{"formula": "KInSbH", "sg": "R3m", "case": "(11-20) surface plane, 13.6 Å film", "xc": "HISS", "calculated smallest direct gap [eV]": 1.985}
{"formula": "Mg3Cu8In", "sg": "P3m1", "xc": "optB88-vdW", "density of states within about 0.4 eV of the Fermi level [states/eV per atom]": 0.354}
{"formula": "ordered YOBr0.5I0.5", "sg": "P4mm", "case": "Se replacing Br (Se_Br), 1 in 4", "xc": "LDA", "remark": "doubtful: it includes the strain energy of another functional's geometry", "substitution energy [eV]": 2.81}
{"formula": "Ba2NF", "sg": "R-3m", "case": "(10-10) surface plane, 10.2 Å film", "xc": "r2SCAN", "work function [eV]": 1.80}
{"formula": "CaNi4Ge6", "sg": "I-42m", "case": "(001) surface, 8.7 Å film", "xc": "r2SCAN+SOC", "density of states within about 0.2 eV of the Fermi level [states/eV per atom]": 0.410}
{"formula": "Ni3Al2", "sg": "Fdd2", "case": "(1 0 0) surface plane, 6.3 Å film", "xc": "LDA", "remark": "doubtful: it includes the strain energy of another functional's geometry", "surface energy [J/m2]": 2.27}
{"formula": "Pt2NiSi4", "sg": "R-3m", "case": "neutral Si vacancy (V_Si) (9-fold site), 28-atom cell, from the pure elements", "xc": "PBEsol", "formation energy [eV]": 2.04}
{"formula": "La4GePTe2", "sg": "P2/m", "case": "S replacing P (S_P), 1 in 4", "xc": "r2SCAN", "lattice constant a [Å]": 7.673, "lattice constant b [Å]": 4.441, "lattice constant c [Å]": 7.888, "mean distance from the doped site to its 6 nearest neighbours [Å]": 3.070, "change in volume per atom [%]": -0.463}
{"formula": "ordered Hf0.25Zr0.25Ti0.5N", "sg": "P4mm", "xc": "PET-MAD-S 1.6 (machine-learned potential)", "formation energy [eV/atom]": -1.93}
{"formula": "NbV4W5", "sg": "P4/mmm", "case": "(110) surface, 6.5 Å film", "xc": "HSE06", "remark": "doubtful: it includes the strain energy of another functional's geometry", "surface energy [J/m2]": 3.30}
{"formula": "Cu2Ni3Sn2", "sg": "Cm", "case": "(0 1 0) surface plane, 3.9 Å film", "xc": "HISS", "work function [eV]": 4.55}
{"formula": "Cr4Fe5", "sg": "I4/mmm", "xc": "PET-OMat-S (machine-learned potential)", "formation energy [eV/atom]": 0.07}
{"formula": "Ru2Co2NiAl5", "case": "(11-20) thin film, about 8 Å thick (on the ordered crystal's own axes), with Ga for the outermost Al", "xc": "PBEsol", "mean distance to the nearest neighbour [Å]": 2.464, "height between the outermost atoms [Å]": 6.519, "distance from a replaced site to the nearest atom of the rest of the film [Å]": 2.444}
{"formula": "TmCo2Ge2", "sg": "I4/mmm", "xc": "PBEsol", "magnetic moment [μB/atom]": 0.27}
{"formula": "Co3Si", "sg": "Fm-3m", "xc": "PBEsol", "lattice constant a [Å]": 5.507}
{"formula": "TaMoS3Se", "sg": "Cm", "case": "Cl substituting for S (site 1 of 3), 1 in 18", "xc": "r2SCAN+D3(BJ)", "density of states within about 0.4 eV of the Fermi level [states/eV per atom]": 0.428}